Simulation summary

Q: What does DFT-HSE06 give for the SrCo2Ga2(100) surface (I4/mmm) (4.1-Å-thick slab)?
A: The total magnetic moment per atom is 0.70 Bohr magnetons per atom.